DFT results

r2SCAN predicts that the hafnium zirconium carbide HfZr3C2 (space group P-6m2, No. 187) has a crystal density of 7.84 g/cm^3, an E_compound − E_competing phases of 89 meV atom⁻¹, an energy of cohesion of 7.11 eV per atom and a total density of states (TDOS) at EF of 0.41 per eV per atom.
r2SCAN+rVV10 predicts that Mn2Te2Se (space group P63/mmc) has a crystal density of 6.22 g/cm^3, an E_compound − E_competing phases of 75 meV atom⁻¹, an energy of cohesion of 3.47 eV per atom and a total density of states (TDOS) at EF of 0.35 per eV per atom.
r2SCAN predicts that V6InGa intermetallic (space group P4/mmm, No. 123) has a crystal density of 6.84 g/cm^3, an E_compound − E_competing phases of 20 meV atom⁻¹ and an energy of cohesion of 4.30 eV per atom.
r2SCAN gives NiBeSi (space group Cmce) a crystal density of 4.73 g/cm^3, an E_compound − E_competing phases of 133 meV atom⁻¹, an energy of cohesion of 4.64 eV per atom and a total density of states (TDOS) at EF of 0.13 per eV per atom.
r2SCAN+rVV10 gives Cr2Sn2S5 (space group P-1) a crystal density of 4.48 g/cm^3, an E_compound − E_competing phases of 100 meV atom⁻¹ and an energy of cohesion of 4.03 eV per atom.
r2SCAN+rVV10 gives the strontium manganese phosphide SrMn2P2 (space group P-3m1, No. 164) a crystal density of 4.13 g/cm^3 and an energy of cohesion of 4.17 eV per atom.
r2SCAN+rVV10 predicts that Zn2SbAs (space group P212121, No. 19) has a crystal density of 6.31 g/cm^3, an E_compound − E_competing phases of 43 meV atom⁻¹ and an energy of cohesion of 2.41 eV per atom.
r2SCAN predicts that Ta3Ni2Ga intermetallic (space group C2/m, No. 12) has a crystal density of 13.66 g/cm^3, an energy of cohesion of 6.20 eV per atom and a total density of states (TDOS) at EF of 0.78 per eV per atom.
r2SCAN+rVV10 predicts that the cadmium thorium selenide CdTh5Se4 (space group C2/m, No. 12) has a crystal density of 9.73 g/cm^3, an E_compound − E_competing phases of 83 meV atom⁻¹, an energy of cohesion of 5.74 eV per atom and a total density of states (TDOS) at EF of 0.73 per eV per atom.
r2SCAN+U gives the barium bismuth gallium oxide Ba2BiGaO5 (space group P21, No. 4) a crystal density of 6.92 g/cm^3.
r2SCAN+rVV10 gives HgCdTeSe (space group Pmm2, No. 25) a crystal density of 6.82 g/cm^3 and an energy of cohesion of 2.21 eV per atom.
r2SCAN+rVV10 predicts that FePdAl2 intermetallic (space group Fm-3m, No. 225) has a crystal density of 6.83 g/cm^3, an E_compound − E_competing phases of 46 meV atom⁻¹, an energy of cohesion of 4.75 eV per atom and a total density of states (TDOS) at EF of 0.41 per eV per atom.
r2SCAN gives Sc3TiO2N2 (space group P4/mmm) a crystal density of 4.69 g/cm^3, an energy of cohesion of 6.62 eV per atom and a total density of states (TDOS) at EF of 0.303 per eV per atom.
r2SCAN predicts that Sr3Y2Sb4 (space group Pmc21) has a crystal density of 4.95 g/cm^3, an E_compound − E_competing phases of 38 meV atom⁻¹, an energy of cohesion of 3.93 eV per atom and a total density of states (TDOS) at EF of 0.06 per eV per atom.
r2SCAN+rVV10 gives InAlNbTe5 (space group P21) a crystal density of 5.46 g/cm^3, an E_compound − E_competing phases of 23 meV atom⁻¹, an energy of cohesion of 3.69 eV per atom and a total density of states (TDOS) at EF of 0.11 per eV per atom.
r2SCAN predicts that Ni2Pd5Cu4Au (space group P-3m1) has a crystal density of 11.37 g/cm^3, an E_compound − E_competing phases of 35 meV atom⁻¹, an energy of cohesion of 4.13 eV per atom and a total density of states (TDOS) at EF of 0.42 per eV per atom.
r2SCAN predicts that the scandium gallium nitride Sc3GaN4 (space group Pmn21, No. 31) has a crystal density of 4.66 g/cm^3, an E_compound − E_competing phases of 142 meV atom⁻¹ and an energy of cohesion of 5.92 eV per atom.
r2SCAN gives the barium rhodium niobium oxide Ba2RhNbO6 (space group Fm-3m, No. 225) a crystal density of 7.09 g/cm^3, an E_compound − E_competing phases of 12 meV atom⁻¹ and an energy of cohesion of 5.97 eV per atom.
r2SCAN predicts that the lutetium molybdenum oxide Lu2MoO5 (space group Cmcm, No. 63) has a crystal density of 8.63 g/cm^3, an E_compound − E_competing phases of 210 meV atom⁻¹, an energy of cohesion of 6.58 eV per atom and a total density of states (TDOS) at EF of 0.35 per eV per atom.
r2SCAN gives NbCo2Pt intermetallic (space group I4/mmm, No. 139) a crystal density of 12.16 g/cm^3, an E_compound − E_competing phases of 119 meV atom⁻¹, an energy of cohesion of 5.63 eV per atom and a total density of states (TDOS) at EF of 0.53 per eV per atom.
r2SCAN predicts that TiCr2In intermetallic (space group Fm-3m, No. 225) has a crystal density of 6.62 g/cm^3, an E_compound − E_competing phases of 175 meV atom⁻¹, an energy of cohesion of 3.47 eV per atom and a total density of states (TDOS) at EF of 1.31 per eV per atom.
r2SCAN predicts that La2Ni intermetallic (space group C2/m, No. 12) has a crystal density of 6.60 g/cm^3, an E_compound − E_competing phases of 17 meV atom⁻¹, an energy of cohesion of 4.37 eV per atom and a total density of states (TDOS) at EF of 0.91 per eV per atom.
r2SCAN+rVV10 predicts that the scandium sulfide ScS2 (space group P-1, No. 2) has a crystal density of 3.04 g/cm^3, an E_compound − E_competing phases of 58 meV atom⁻¹ and an energy of cohesion of 5.24 eV per atom.
r2SCAN+rVV10 predicts that the bismuth scandium aluminum telluride BiSc2AlTe5 (space group P3m1, No. 156) has a crystal density of 5.67 g/cm^3, an E_compound − E_competing phases of 37 meV atom⁻¹, an energy of cohesion of 3.97 eV per atom and a total density of states (TDOS) at EF of 0.09 per eV per atom.
r2SCAN gives HfNbNi2 intermetallic (space group Pmmn, No. 59) a crystal density of 10.60 g/cm^3, an energy of cohesion of 5.82 eV per atom and a total density of states (TDOS) at EF of 0.785 per eV per atom.
r2SCAN+U predicts that the manganese thorium oxide Mn2ThO6 (space group P-31m, No. 162) has a crystal density of 6.83 g/cm^3 and an E_compound − E_competing phases of -23 meV atom⁻¹.
r2SCAN gives Au2Ga intermetallic (space group Pnma, No. 62) a crystal density of 14.02 g/cm^3, an energy of cohesion of 3.41 eV per atom and a total density of states (TDOS) at EF of 0.283 per eV per atom.
r2SCAN+rVV10 predicts that WRh3As5 (space group P21/m) has a crystal density of 9.55 g/cm^3, an E_compound − E_competing phases of 102 meV atom⁻¹, an energy of cohesion of 4.98 eV per atom and a total density of states (TDOS) at EF of 0.35 per eV per atom.
r2SCAN gives the magnesium hafnium boride Mg3Hf5B8 (space group P-6m2, No. 187) a crystal density of 8.40 g/cm^3, an energy of cohesion of 6.19 eV per atom and a total density of states (TDOS) at EF of 0.141 per eV per atom.
r2SCAN predicts that the barium calcium manganese selenide Ba2CaMnSe4 (space group Pnma, No. 62) has a crystal density of 4.78 g/cm^3, an E_compound − E_competing phases of 49 meV atom⁻¹ and an energy of cohesion of 4.42 eV per atom.
r2SCAN gives HfFeZn2 intermetallic (space group R-3m, No. 166) a crystal density of 9.92 g/cm^3, an E_compound − E_competing phases of 154 meV atom⁻¹, an energy of cohesion of 3.57 eV per atom and a total density of states (TDOS) at EF of 0.57 per eV per atom.
r2SCAN+U gives the lithium titanium oxide LiTi2O4 (space group Imma, No. 74) a crystal density of 3.68 g/cm^3 and an E_compound − E_competing phases of 0 meV atom⁻¹.